O_i close to the Si(111)–SiO2 boundary, 0.7 Å into the Si from interface 2, bonded to 2 Si at charge 0, bonded to 2 Si at charge -2 / HSE (remark: one site in one model; one charge is only metastable; its rebonding leaves an atom further out short of a bond; the defect moves or rebonds away from this site; its depth differs with its charge; this method missed its lab check) / (0/-2) charge transition level above the a-SiO2 VBM 5.96 eV / trap depth below the conduction band of amorphous SiO2, 0/-2 transition 1.51 eV
interstitial oxygen near the interfaces of SiO2 on the polar basal faces of 4H-SiC, interface 1 of SiO2 on Si-face 4H-SiC (0001), 0.3 Å into the 4H-SiC, coordinated by 1 C and 1 Si in charge state 0 and by 4 Si in charge state -2 / HSE (remark: one site in one model; one charge is only metastable; its depth differs with its charge; this method missed its lab check) / (0/-2) charge transition level above the a-SiO2 VBM 5.76 eV / trap depth below the conduction band of amorphous SiO2, 0/-2 transition 1.71 eV